Simulation summary

TaW2Mn4B4 in I4/mmm by r2SCAN => net moment 0.70 μB/atom
Ti4As3 in I-43d by r2SCAN => net moment 0.00 μB/atom
SrMn7O8 in P21, No. 4 by r2SCAN+U => net moment 0.00 μB/atom
Sr3BiO5 in P-1, No. 2 by r2SCAN => net moment 0.00 μB/atom
WSbO5 in I-4m2 by r2SCAN+rVV10 => net moment 0.00 μB/atom
Fe6H in C2/m, No. 12 by r2SCAN => net moment 2.26 μB/atom
Sc2WN4 in Fddd, No. 70 by r2SCAN => net moment 0.00 μB/atom
CdZnSnBiSbTe in P3m1, No. 156 by r2SCAN+rVV10 => net moment 0.00 μB/atom
Mn2Co12P7 in R-3 by r2SCAN (remark: the magnetic order is undecided) => net moment 0.00 μB/atom
MnMoN in P4/nmm, No. 129 by r2SCAN => net moment 0.00 μB/atom
CaNi3Se4 in P2/m by r2SCAN => net moment 0.00 μB/atom
TlRuO4 in P42/mmc by r2SCAN => net moment 0.00 μB/atom